DFT results

monoclinic Cd4S3Te in Cm
functional: PET-OMat-S (machine-learned potential)
formation energy: -0.57 eV/atom

orthorhombic Sc4GaN5 in Immm
functional: DFT (PBEsol)
formation energy: -1.65 eV/atom

La2BiAs in R-3m
functional: rMS-RPBEl
formation energy: -1.35 eV/atom

orthorhombic HgZn4Se4Te in Imm2
functional: DFT (PBEsol)
formation energy: -0.52 eV/atom